iridium indium sulfide (IrInS) (space group Pmn21)
functional: PET-OMat-S (machine-learned potential)
bulk modulus B: 100 GPa